| Formula | Symmetry | System | Method | Remark | Result |
|---|---|---|---|---|---|
| aq. H2O2 oxidation of SiH2(GeH3)-GeH3 (Si-Ge bond, SiGe cluster model) | - | 6 further explicit waters, etchant at 1 mol/L, multistep oxidation | LC-ωPBE-D3(BJ)/SMD//B3LYP-D4 | this method missed its lab check; in ωB97M-V/SMD it lies below a neighboring minimum, so is no barrier from that side | Gibbs energy of the first transition state relative to the separated reactants (Si-O forms and H transfer, 25 °C) 94.3 kJ/mol |
| MgSe2Zn | P-4m2 | Gd substitutional on Zn, an ordered alloy | DD-RSH-CAM | the carriers may be the host's own; this method missed its lab check; 4f levels left out | transition level above valence band (+1/-1) 3.60 eV; transition level below conduction band (+1/-1) 0.15 eV |
| bare W(110) | - | S atom (bonded to 3 O and C) of intact adsorbed MeSO3H, coverage 0.88 per nm² | r2SCAN+rVV10 | at best metastable, as a reacted form is lower | shortest bond length S-O 1.42 Å; longest bond length S-O 1.55 Å; bond length S-C 1.76 Å; height above the adsorbate-free surface's top heavy atom 3.5 Å |
| gas-phase ion-pair formation e⁻ + Ru(CO)2(tBu-dad) → Ru(CO)(tBu-dad)⁻ + CO⁺ + e⁻ | - | tBu-dad: 1,4-di-tert-butyl-1,4-diazabutadiene | ωB97M-V//ωB97X-D3(BJ) | not checked against measurements; a ground state's spin is unsure | thermochemical threshold energy at 0 K 15.10 eV |
| Li_i in amorphous GeSe | - | charge +1, mean over cells' lowest sites | DFT (r2SCAN) | this method missed its lab check; a learned potential made the glass | distance from Li to its nearest atom 2.62 Å |
| Si_2Ge≡Ge• dangling bond with added Cl, near the SiO2/relaxed Si0.5Ge0.5(001) interface | - | 0.5 Å into the Si0.5Ge0.5 from interface 2 | HISS | one site in one model; the site was built around H, so may be tight; a lower structure may be missing; not checked against measurements | binding energy (positive if bound) relative to a free Cl atom (charge 0 before and after) 3.30 eV; binding energy (positive if bound) relative to a free Cl atom (Fermi level at the VBM of Si0.5Ge0.5) 3.30 eV; binding energy (positive if bound) relative to a free Cl atom (Fermi level at mid-gap of Si0.5Ge0.5) 3.15 eV; binding energy (positive if bound) relative to a free Cl atom (Fermi level at the CBM of Si0.5Ge0.5) 2.56 eV |
| C | Fd-3m | Se on C's site at the intrinsic stacking fault on (111), charge 0 | PBEsol on rescaled r2SCAN geometries (VASP) | not checked against measurements; a lower structure may be missing | segregation energy (on the site nearest the fault plane, negative if bound) -0.663 eV |
| gas-phase reaction between W(CH3)6 and OH yielding W(CH2)(CH3)5 and H2O by abstraction | - | - | r2SCAN-D4//ωB97X-D3(BJ) | the same calculation in ωB97M-V missed its lab check on transition metals' reaction enthalpies; a species has a lower, rearranged form | reaction enthalpy at 298 K -92.3 kJ/mol |
| hafnium zirconate (HfZrO4) | Pc | H in an interstitial position next to a W substitutional on Hf, polar orthorhombic phase, Hf and Zr in alternate (001) planes, charge -2, C1 symmetry, local vibrational mode: the 2nd highest of 3 | DFT (r2SCAN) | - | harmonic wavenumber 1334 cm-1; harmonic wavenumber (D in place of the defect's H) 965 cm-1 |
| SiH2Br2 adsorbate on the Si-terminated (021) surface of ZrSi2 (axis setting c < a < b) | - | - | RPBE//rev-vdW-DF2 | the same calculation in rev-vdW-DF2 missed its lab check | adsorption energy (negative if bound) 0.20 eV; formation energy (against HBr(g), SiH4(g) and H2(g)) -1.18 eV |
| bare Ge(100), with buckled dimers (p(2×2)) | - | reaction H2 → H* + H* (dissociative adsorption), 1.28 nm² cell | r2SCAN+rVV10 | this method missed its lab check on barriers | activation barrier (from the adsorbed state) 0.58 eV; transition-state energy (relative to the separated reactants) 0.51 eV; reverse barrier 1.54 eV; overall barrier (largest rise from any state to a later one) 0.58 eV |
| IrF4 adsorbed on Ir(100) | - | - | rev-vdW-DF2 | this method missed its lab check on binding energies | harmonic free energy of adsorption at 10 Pa (200 °C) -1.67 eV; harmonic free energy of adsorption at 10 Pa (300 °C) -1.40 eV; harmonic free energy of adsorption at 10 Pa (400 °C) -1.14 eV |